DFT results

Tl2GeSe3 (P-1), V substituting for Ge, 1 in 6 / PET-OMat-S (machine-learned potential) / substitution energy: -0.94 eV
Ti2CaO4 (Cmcm, no. 63), Ti-site Cd, 1 out of 12 / PET-MAD-S 1.6 (machine-learned potential) / substitution energy: 3.89 eV
Chevrel-phase Mo3Te4, Te-site P (3-fold site), 1 out of 16 / r²SCAN / substitution energy: 0.94 eV
chalcopyrite InAgS2 (I-42d, no. 122), In-site W, 1 out of 8 / PET-OMat-S (machine-learned potential) / substitution energy: 2.45 eV
Hf2BaO5 (C2/m, no. 12), O-site H (site 5 of 8), 1 out of 30 / r²SCAN / substitution energy: 5.78 eV
GaIn6PAs6 (Cm, no. 8), As-site Si (site 2 of 6), 1 out of 18 / PET-OMat-S (machine-learned potential) / substitution energy: 1.37 eV
HfNi2Si2 (I4/mmm), Mo substituting for Ni, 1 in 10 / LDA (remark: doubtful: it includes the strain energy of another functional's geometry) / substitution energy: 2.10 eV
Al3NPAs (P1, no. 1), P-site C (site 2 of 2), 1 out of 8 / GGA-PBEsol (remark: doubtful: it includes the strain energy of another functional's geometry) / substitution energy: 1.32 eV
MgBaB2O5 (C2, no. 5), Ba-site La, 1 out of 6 / HSE (remark: doubtful: it includes the strain energy of another functional's geometry) / substitution energy: 1.81 eV
ZnFeLa2C (P4/mmm, no. 123), Zn-site In, 1 out of 6 / PET-OMat-S (machine-learned potential) / substitution energy: -0.13 eV
Cd2MgSeTe2 (Imm2, no. 44), Cd-site Hg (next to 2 Se and 2 Te), 1 out of 10 / GGA-PBEsol / substitution energy: 0.62 eV
AlGa5P5As (P3m1, no. 156), P-site Sn (site 1 of 5), 1 out of 15 / r²SCAN / substitution energy: 2.26 eV
ordered Sn0.5Ge2.5C (Cm, no. 8), C-site P (next to 4 Ge), 1 out of 8 / r²SCAN / substitution energy: -1.47 eV
ordered Ta0.8Nb0.2W (P4/mmm, no. 123), Nb-site Sn, 1 out of 4 / r²SCAN / substitution energy: 1.60 eV
Cu8BaP4 (P-1, no. 2), Cu-site Zn (11-fold site), 1 out of 16 / GGA-PBEsol / substitution energy: 0.15 eV
Hf2Se3 (Cc, no. 9), Se-site S (site 3 of 6), 1 out of 24 / r²SCAN / substitution energy: -0.65 eV